Calculated properties

compound  space group  system  functional  remark  result
α-PbO2-type GeO2  -  point defect Si_Ge  r²SCAN with HSE06 band edges  -  unpaired electron count at charge +1 1; unpaired electron count at charge 0 0.00
KNaTe  Pnma  Na on K's site  r²SCAN+rVV10 with HSE06 band edges  -  unpaired electron count at charge +1 1; unpaired electron count at charge 0 0.00
ordered In0.5Al0.5N  Pna21  point defect Al_i  r²SCAN with HSE06 band edges  further charges may be stable  unpaired electron count at charge +3 0.00; unpaired electron count at charge +2 1; unpaired electron count at charge +1 0.00
SrCu2GeS4  P3221  point defect H_i  r²SCAN with HSE06 band edges  -  unpaired electron count at charge +1 0.00; unpaired electron count at charge 0 1; unpaired electron count at charge -1 0.00
K2Pb(OH)6  R-3  Sb on Pb's site  r²SCAN with HSE06 band edges  -  unpaired electron count at charge +1 0.00; unpaired electron count at charge 0 1; unpaired electron count at charge -1 0.00
IrPS  P213  point defect Cl_S  r²SCAN with HSE06 band edges  further charges may be stable  unpaired electron count at charge +1 0.00; unpaired electron count at charge 0 1
stannite Ag2CdGeSe4  I-42m  Se vacancy  r²SCAN+rVV10 with HSE06 band edges  -  unpaired electron count at charge +2 0.00; unpaired electron count at charge 0 0.00; unpaired electron count at charge -1 1
Y3GaS6  Cmc21  point defect Ga_Y, on the 8b lattice site at 0.18, 0.4, 0.09  r²SCAN with HSE06 band edges  -  unpaired electron count at charge +2 0.00; unpaired electron count at charge 0 0.00; unpaired electron count at charge -1 1; unpaired electron count at charge -2 0.00
CdPtGeO5  C2/c  Pt on Cd's site  r²SCAN with HSE06 band edges  further charges may be stable  unpaired electron count at charge 0 0.00; unpaired electron count at charge -1 1
Bi7Ta3O18  P1  Co on Ta's site, site 1a at 0.19 0.84 0.19  r²SCAN with HSE06 band edges  further charges may be stable  unpaired electron count at charge 0 2; unpaired electron count at charge -1 1; unpaired electron count at charge -2 0.00; unpaired electron count at charge -3 3
Hg3Se2Cl2  I213  point defect Cr_Hg  r²SCAN+rVV10 with HSE06 band edges  further charges may be stable  unpaired electron count at charge +1 3
Ag2GaBO4  I-4  point defect O_i  r²SCAN with HSE06 band edges  further charges may be stable  unpaired electron count at charge -1 1
La4N2Se3  C2/c  point defect La_i  r²SCAN+rVV10 with HSE06 band edges  further charges may be stable  unpaired electron count at charge +3 0.00; unpaired electron count at charge +2 1
CaIrO3-type MgGeO3  -  point defect Cr_Mg  r²SCAN with HSE06 band edges  further charges may be stable  unpaired electron count at charge +3 1; unpaired electron count at charge +2 2; unpaired electron count at charge +1 3; unpaired electron count at charge 0 4
BaGaF5  P212121  point defect Ga_i  r²SCAN with HSE06 band edges  further charges may be stable  unpaired electron count at charge +3 0.00; unpaired electron count at charge +2 1; unpaired electron count at charge +1 0.00
Ra2B5O9I  Pnn2  point defect I_O, Wyckoff position 4c at (0.06, 0.28, 0.42)  r²SCAN with HSE06 band edges  -  unpaired electron count at charge +1 0.00; unpaired electron count at charge 0 1; unpaired electron count at charge -1 0.00
ordered GeTe0.875Se0.125  R3m  point defect As_Ge, position 3a, x/a = 0, y/b = 0, z/c = 0.5  r²SCAN+rVV10 with HSE06 band edges  -  unpaired electron count at charge +1 0.00; unpaired electron count at charge 0 1
zircon-type LuVO4  I41/amd  point defect v_V  r²SCAN with HSE06 band edges  further charges may be stable  unpaired electron count at charge -4 1; unpaired electron count at charge -5 0.00
Sn3F8  P21/c  point defect Cl_F, at (0.31, 0.04, 0.14) on a 4e lattice site  r²SCAN+rVV10 with HSE06 band edges  further charges may be stable  unpaired electron count at charge +2 0.00; unpaired electron count at charge +1 1; unpaired electron count at charge 0 0.00
Zn3BeSe4  P-43m  point defect Li_Be  r²SCAN with HSE06 band edges  further charges may be stable  unpaired electron count at charge 0 1; unpaired electron count at charge -1 0.00
Cu2BeSiTe4  I-42m  point defect Ni_Cu  r²SCAN+rVV10 with HSE06 band edges  -  unpaired electron count at charge +1 2; unpaired electron count at charge 0 1; unpaired electron count at charge -1 0.00
Ba2Si3O8  P21  point defect P_Si, position 2a, x/a = 0.15, y/b = 0.02, z/c = 0.39  r²SCAN with HSE06 band edges  -  unpaired electron count at charge +1 0.00; unpaired electron count at charge 0 1; unpaired electron count at charge -1 0.00
AgGaSiSe4  I-4  point defect Sn_Ga  r²SCAN+rVV10 with HSE06 band edges  -  unpaired electron count at charge +1 0.00; unpaired electron count at charge 0 1; unpaired electron count at charge -1 0.00
SrMg3TiN4  I41/a  point defect Nb_Ti  r²SCAN with HSE06 band edges  further charges may be stable  unpaired electron count at charge +1 0.00; unpaired electron count at charge 0 1
Y2Mo4O15  P21/c  point defect Co_Mo, at (0.12, 0.1, 0.16) on a 4e lattice site  r²SCAN with HSE06 band edges  -  unpaired electron count at charge +2 5; unpaired electron count at charge 0 3; unpaired electron count at charge -1 4; unpaired electron count at charge -2 5; unpaired electron count at charge -3 4
anti-Ruddlesden-Popper Ca4Sb2O  I4/mmm  point defect C_Sb  r²SCAN+rVV10 with HSE06 band edges  -  unpaired electron count at charge +1 2; unpaired electron count at charge 0 1; unpaired electron count at charge -1 0.00
3R-MoS2  R3m  point defect Cl_S, position 3a, x/a = 0, y/b = 0, z/c = 0.42  r²SCAN+rVV10 with HSE06 band edges  -  unpaired electron count at charge +1 0.00; unpaired electron count at charge 0 1
sillimanite (Al2SiO5)  -  point defect Co_Al, position 4a, x/a = 0, y/b = 0, z/c = 0  r²SCAN with HSE06 band edges  -  unpaired electron count at charge +1 1; unpaired electron count at charge 0 0.00; unpaired electron count at charge -1 3
Sr2TiO(PO4)2  Cc  point defect Nb_Ti  r²SCAN with HSE06 band edges  further charges may be stable  unpaired electron count at charge +1 0.00; unpaired electron count at charge 0 1
ordered Mg0.5Zn0.5Se  P-4m2  point defect Se_Zn  r²SCAN+rVV10 with HSE06 band edges  -  unpaired electron count at charge +2 0.00; unpaired electron count at charge +1 1; unpaired electron count at charge 0 0.00; unpaired electron count at charge -1 1; unpaired electron count at charge -2 0.00
SiSe2  P21/c  point defect Al_Si, at (0.16, 0.15, 0.28) on a 4e lattice site  r²SCAN+rVV10 with HSE06 band edges  further charges may be stable  unpaired electron count at charge 0 1; unpaired electron count at charge -1 0.00
Sc3GaO6  R-3  point defect Ni_Sc  r²SCAN with HSE06 band edges  -  unpaired electron count at charge +3 0.00; unpaired electron count at charge +2 1; unpaired electron count at charge +1 0.00; unpaired electron count at charge 0 1; unpaired electron count at charge -1 2; unpaired electron count at charge -2 1